DFT results

[vdW-DF] P4Se3 (space group R-3m): formation energy from the elements = 0.1 eV per atom